DFT results

DFT-r2SCAN gives Mg3Zn15Ge2F40 (P1) an average LO phonon energy of 49 meV.